Calculated properties

orthorhombic Zn2CdSe3 in No. 36 was studied in LAK, where its hole mass (harmonic mean over directions) equals 0.371 m_e.